First-principles data

1. InSrP, (100) film, about 7 Å thick (on the ordered crystal's own axes): BEEF-vdW vacuum work function 3.90 eV
2. Sn<sub>2</sub>Pd<sub>6</sub>Si, (10-10) film, about 12 Å thick (on the ordered crystal's own axes), with Ni for the outermost Pd: HSE06 average DOS within approximately ±0.2 eV of the Fermi level 0.233 states/eV per atom
3. L12 ZrPt3 (Pm-3m), (111) surface, 4.6 Å film: TASK vacuum work function 4.76 eV
4. Al<sub>3</sub>Ga<sub>5</sub>N<sub>7</sub>P (#8), In<sub>Al</sub> center (site 2 of 3), 1 in 6: r2SCAN a 12.10 Å, unit-cell edge length b 3.262 Å, c-axis lattice parameter 11.28 Å, mean distance between the dopant and its 4 nearest neighbours 2.154 Å, relative variation of the volume per atom 2.427 %
5. FeMnB<sub>8</sub> (#10): TPSS (remark: doubtful: it includes the strain energy of another functional's geometry) energy relative to the composition-weighted average of MnB<sub>4</sub> and FeB<sub>4</sub> in their Pnnm forms -3.035 meV per atom
6. Au<sub>4</sub>AgMgCa (#119): PET-OMAD-S (machine-learned potential) B<sub>0</sub> 95 GPa
7. MoRu2, (0001) film, about 13 Å thick, with Ni for the outermost Ru: HSE12s vacuum work function 3.87 eV
8. Rh<sub>3</sub>Zr<sub>2</sub>Si (#166), neutral Rh<sub>Si</sub> center, 24-atom cell: HISS average DOS within approximately ±0.4 eV of the Fermi level 0.444 states/eV per atom
9. Sn<sub>2</sub>SrBa<sub>2</sub>Sb<sub>4</sub>(010) surface (#12), 5.3 Å film: r2SCAN E<sub>surf</sub> 0.41 J/m^2
10. In<sub>9</sub>Rh<sub>2</sub>Ba (#191), Cd<sub>In</sub> center (10-fold site), 1 in 18: r2SCAN energy of substitution 0.07 eV
11. Sn<sub>2</sub>AuLi<sub>2</sub> (#70), Ag<sub>Au</sub> center, 1 in 6: r2SCAN+SOC average DOS within approximately ±0.4 eV of the Fermi level 0.238 states/eV per atom
12. GaZn<sub>2</sub>AgS<sub>4</sub> (#121): HLE16 computed lowest direct bandgap 2.884 eV